Sn_Al at the (112)[1-10] symmetric tilt grain boundary in θ-CuAl2, solute on the Al site 3.1 Å away from the interface plane, boundary area of 0.83 nm² per solute atom
functional: r²SCAN
remark: not checked against measurements
segregation energy E_seg (zero: solute substituting in bulk CuAl2, negative: bound): 0.01 eV

Al-terminated θ-CuAl2(001)/N-terminated TaN(0001) (WC type) coincidence interface with W on the Cu site, on the highest-compression Cu site, 1 solute per 1.08 nm², 3:15 surface-cell ratio, 15° in-plane rotation, TaN under 0.1% and -3.7% strain
functional: r²SCAN
remark: not checked against measurements; an idealized interface, with no sites tried inside the TaN
segregation energy E_seg (zero: solute substituting in bulk CuAl2, negative: bound): -0.26 eV